Computed values

Compound & System & Method & Remark & out-of-plane IR intensity per cell [km/mol] \\
\hline
hydroxylated α-cristobalite SiO2(101) (single silanols, 4.9 OH/nm²) & band of the O-H stretch of weakly hydrogen-bonded OH bonded to Si (the higher in wavenumber of 2 such; 3 modes per cell) at the reacting site before the step O-H* + SiMe3Cl → O-SiMe2Cl* + CH4, 1.6 nm² cell & r2SCAN+rVV10 & not checked against measurements & 13 \\